formula & space group & case & theory & result \\
\hline
In$_2$Se$_6$Zn$_3$ & R3 & F$_\text{Se}$ defect, 9b lattice site, (x, y, z) = (0.04, 0.37, 0.46), growth limit where this defect forms most easily & r2SCAN+rVV10 with HSE06 band edges & formation energy with the Fermi level at midgap 1.02 eV \\
O$_5$Sn$_2$Zn & Cmcm & Al$_\text{Sn}$ defect & r2SCAN with HSE06 band edges & acceptor ionization energy (0/-) 1.08 eV; (0/-) thermodynamic transition level below the conduction band edge 1.66 eV \\
(10$\bar{1}$) Cs(C$_2$HO$_4$)(C$_2$H$_2$O$_4$)·2H$_2$O surface & P$\bar{1}$ & a half-occupied layer of H termination above O, a half-occupied layer of H and Cs & r2SCAN+rVV10 & E$_{surf}$ 0.25 J/m^2 \\
(110) Ag$_3$TaTe$_4$ surface & P$\bar{4}$3m & a half-occupied layer of Ag$_2$Te$_2$ termination above AgTaTe$_2$ & r2SCAN+rVV10 & outward relaxation of surface Te atoms relative to the slab center 0.01 angstrom; outward relaxation of surface Ag atoms relative to the slab center -0.47 angstrom \\